Computed values

Crystal & Symmetry & System & Functional & Remark & Surface formation energy [J/m²] \\
\hline
hexagonal YCuP (11-20) & P-6m2, #187 & 11.7 Å film & r²SCAN & - & 1.60 \\
tetragonal ZrPd$_5$In$_4$ (101) & P4/mmm, #123 & 13.0 Å film & HSE12s & doubtful: it includes the strain energy of another functional's geometry & 1.38 \\
rhombohedral YNi$_4$ZnSn$_2$ (11-20) & R-3m, #166 & 4.2 Å film & DFT-LDA & doubtful: it includes the strain energy of another functional's geometry & 1.73 \\
monoclinic ScHfAu$_4$ (010) & C2/m, #12 & 3.5 Å film & optB88-vdW & doubtful: it includes the strain energy of another functional's geometry & 1.71 \\
orthorhombic Ca$_2$NiCuSn$_4$ (110) & Amm2, #38 & 7.8 Å film & r2SCAN+rVV10 & doubtful: it includes the strain energy of another functional's geometry & 0.97 \\
orthorhombic HfMoO$_4$ (100) & Cmmm, #65 & 6.7 Å film & GGA-PBEsol & doubtful & 0.92 \\
KScSe2 & R-3m & (11-20) surface, 7.9 Å film & HSE & - & 0.47 \\
rhombohedral ordered InP$_{0.8}$As$_{0.2}$ (11-20) & R-3m, #166 & 3.9 Å film & HISS & doubtful: it includes the strain energy of another functional's geometry & 0.45 \\
Sc4O5 & I4/m & (001) surface, 4.3 Å film & HSE & doubtful: it includes the strain energy of another functional's geometry & 0.87 \\
rhombohedral PdPbF$_6$ (11-20) & R-3m, #166 & 7.3 Å film & PET-MAD-S 1.6 (machine-learned potential) & - & 0.24 \\
monoclinic Fe$_2$Zr$_3$Si$_4$ (010) & C2/m, #12 & 3.9 Å film & r²SCAN & - & 2.18 \\
hexagonal CaZnGe (11-20) & P-6m2, #187 & 8.4 Å film & vdW-DF3-opt2 & doubtful: it includes the strain energy of another functional's geometry & 1.14 \\